DFT results

Calculations on the Li–F complex (Li(Ga)–F(N)) in wurtzite GaN (space group P63mc) (charge +1, spin 1/2, about Cs symmetry, nucleus: Ga with 4 N at 1.94 to 1.95 Å, 4.39 Å from the atom with the most spin, mean of 2 alike) with r²SCAN on HSE06 geometries yield a ⁶⁹Ga quadrupole coupling constant of 2.60 MHz and a N↑ − N↓ in the atom's Voronoi cell of 0.001 electrons.